Simulation summary

tin hydride (SnH$_4$) [C2/c, no. 15], under an applied pressure of 1 GPa
functional: PET-OMat-S+D3(BJ) (machine-learned potential)
atomic volume: 12.5 Å³ per atom

BGa$_5$P$_6$ [Pmm2, no. 25], in the Ga$_5$BAs$_6$ lattice
functional: HLE17
calculated energy band gap: 1.26 eV

HfVI6 [C2/m], +1.5% biaxial strain in the (0001) plane, other dimensions held
functional: r2SCAN+D3(BJ)
magnetic moment per atom: 0.00 μ_B/atom

indium bismuth antimonide (In$_4$BiSb$_3$) [P$\bar{4}$3m, no. 215], uniaxial [001] strain of +1.6%
functional: HSE06
calculated energy band gap: 0.00 eV

sodium cesium niobium oxide (Na$_2$CsNbO$_4$) [I$\bar{4}$2m, no. 121], biaxial ε$_∥$ = -2%, (001) plane
functional: r²SCAN
static dielectric constant: 6.1

ordered Mg$_{0.75}$Cd$_{0.25}$O [Pmmm, no. 47], uniaxial [100] strain of +1.5%, laterally clamped
functional: r²SCAN
lowest zone-center optical phonon frequency (negative if imaginary): 117.3 cm^-1
mean high-frequency relative permittivity: 3.592
n$_{avg}$ (long-wavelength limit, mean over directions): 1.895

Sc-Co-Zr compound ScCo$_2$Zr [Fm$\bar{3}$m, no. 225]
functional: PBEsol
formation energy from the elements: -0.36 eV/atom

NbPd2 [Immm], -3% biaxial strain in the (100) plane, other dimensions held
functional: PET-OMat-S (machine-learned potential)
total energy per atom referenced to zero strain: 41.54 meV per atom
avg. in-plane stress (+ = tension): -15.28 GPa

strontium cadmium oxide (Sr$_2$CdO$_3$) [Imm2, no. 44], (001) biaxial strain, ε$_∥$ = +2.4%, ε$_⊥$ = 0
functional: OFR2
total energy per atom referenced to zero strain: 11.96 meV per atom
avg. in-plane stress (+ = tension): 4.832 GPa

cesium potassium silver antimonide (Cs$_3$K$_2$AgSb$_2$) [R$\bar{3}$m, no. 166], (0001) biaxial strain, ε$_∥$ = -4.5%, ε$_⊥$ = 0
functional: PET-OMAD-S (machine-learned potential)
remark: without LO-TO splitting
maximum zone-center phonon frequency (no LO-TO splitting): 179 cm^-1

C$_2$GeMg$_3$N$_6$ [C2/m, no. 12]
functional: optB88-vdW
calculated energy band gap: 2.38 eV

Cd$_4$Mg$_2$SSe$_4$Te [C2/m, no. 12]
functional: SevenNet-l3i5 (machine-learned potential)
atomic volume: 23.3 Å³ per atom

manganese boride (MnB$_2$) [P6$_3$/mmc, no. 194], in the WB$_2$ lattice
functional: r²SCAN
mean nearest-neighbour (NN) spacing: 1.903 Å
average Mn-site bond length (10 nearest neighbors): 2.350 Å

platinum palladium silicide (Pt$_3$PdSi$_2$) [Cm, no. 8]
functional: vdW-DF3-opt2
remark: doubtful: it includes the strain energy of another functional's geometry
formation energy from the elements: -0.66 eV/atom

Y3GaSe2 [Immm], -1% biaxial strain in the (001) plane
functional: PBEsol
lowest zone-center optical phonon frequency (negative if imaginary): 88.90 cm^-1

Si2GeC [P-4m2]
functional: HSE12s
calculated energy band gap: 0.00 eV

TiPSe [Immm]
functional: HISS+SOC
calculated energy band gap: 0.00 eV

HfGe3O8 [C2/m]
functional: PBEsol
calculated energy band gap: 1.94 eV

Ti-Mn-Ga compound TiMnGa [I4mm, no. 107]
functional: PBEsol
elastic modulus C$_{33}$: 242.9 GPa
elastic modulus C$_{44}$: 102.8 GPa
Poisson's ratio (Hill): 0.274
longitudinal acoustic velocity (polycrystalline average): 6.401 km/s
polycrystalline shear wave velocity: 3.572 km/s
Θ$_D$ (elastic): 500.2 K

francium silver copper selenide (FrAgCu$_2$Se$_2$) [C2/m, no. 12], biaxial ε$_∥$ = +2%, (010) plane
functional: r²SCAN
remark: without LO-TO splitting
maximum zone-center phonon frequency (no LO-TO splitting): 326 cm^-1

Cu3Sn2S2 [R-3m]
functional: PET-OMat-S (machine-learned potential)
elastic modulus C$_{44}$: 15.36 GPa
Poisson's ratio (Hill): 0.317
longitudinal acoustic velocity (polycrystalline average): 3.185 km/s
polycrystalline shear wave velocity: 1.650 km/s
Θ$_D$ (elastic): 208.1 K

sodium iron lead oxide (NaFePb$_2$O$_6$) [R3, no. 146]
functional: r²SCAN
highest spin magnetic moment among all atomic sites: 2.272 μ_B

AsHfPZr [P6$_3$mc, no. 186]
functional: PBEsol
lowest zone-center optical phonon frequency (negative if imaginary): 86.06 cm^-1
basal-plane resistivity due to electron-phonon scattering at 300 K: 20.11 micro-ohm cm
phonon-limited resistivity along the c axis at 300 K: 28.97 micro-ohm cm
λ$_e$-ph: 0.151
electron mean free path at 300 K: 14.93 nm

tantalum silicide (Ta$_3$Si) [I4/mmm, no. 139], in the Zr$_3$Si lattice
functional: r²SCAN
mean nearest-neighbour (NN) spacing: 2.956 Å
average Ta-site bond length (12 nearest neighbors): 3.067 Å

VIr2Zn [P4/mmm], +2% biaxial strain in the (001) plane, other dimensions held
functional: OFR2
density of electronic states g(E) within roughly 0.2 eV on either side of the Fermi level: 0.772 states/eV per atom
mean Fermi velocity ⟨v$_F$⟩: 4.660 10⁵ m/s
total energy per atom referenced to zero strain: 17.77 meV per atom
avg. in-plane stress (+ = tension): 10.23 GPa

aluminum oxide (Al$_2$O$_3$) [R3m, no. 160]
functional: N12-SX
calculated energy band gap: 6.59 eV
expt.: Al2O3 (α, R-3c): band gap 8.7 eV (single crystal)

rubidium zirconium chloride (Rb$_2$ZrCl$_6$) [R$\bar{3}$, no. 148]
functional: HSE06
calculated energy band gap: 5.03 eV

C$_4$Si$_3$Ti [R3m, no. 160]
functional: HSE06
calculated energy band gap: 1.81 eV

lutetium tin nitride (Lu$_2$SnN) [R$\bar{3}$m, no. 166]
functional: PBEsol
remark: doubtful
ω$_p$ ∥ c: 2.299 eV
ρλ along the c-axis: 56.08 10⁻¹⁶ Ω m²

Cd$_3$MgS$_3$Se [R3m, no. 160]
functional: r²SCAN
atomic volume: 25.5 Å³ per atom

W-Rh compound W$_4$Rh [I4/m, no. 87]
functional: PBEsol
atomic volume: 15.4 Å³ per atom

ZrNbW2Ge2 [P4mm]
functional: TM
formation energy from the elements: -0.38 eV/atom